Simulation summary

Calculations on CdZnGe2O6 [R3] with MACE-MPA-0 (machine-learned potential) yield a bulk modulus of 97 GPa. With PBE, we obtain for orthorhombic VSi (vanadium silicide) [Cmmm] a volume of 13.1 Å³/atom. Calculations on tetragonal Al2PAs [P-4m2] with PBE yield a bulk modulus of 74 GPa. With r2SCAN, we obtain for tetragonal K2Zn6O7 (potassium zinc oxide) [P42/mnm] (-1.6% biaxial strain in the (001) plane) a strain normal to the (001) plane of 1.709 %. With HSE06, we obtain for hexagonal-diamond Ge (+1.2% biaxial strain in the (0001) plane) a calculated smallest direct gap of 0.176 eV. With SCAN, we obtain for orthorhombic HfTiN (hafnium titanium nitride) [Cmmm] (-0.5% uniaxial strain along [100]) a density of states within about 0.2 eV of the Fermi level of 0.434 states/eV per atom. With MACE-MPA-0 (machine-learned potential), we obtain for orthorhombic Sc3AlN4 (scandium aluminum nitride) [Pmmm] an energy of formation of -1.70 eV/atom. With PBEsol, we obtain for a freestanding sheet of MnPS3 (remark: not the ground state; doubtful) a work function of 5.11 eV.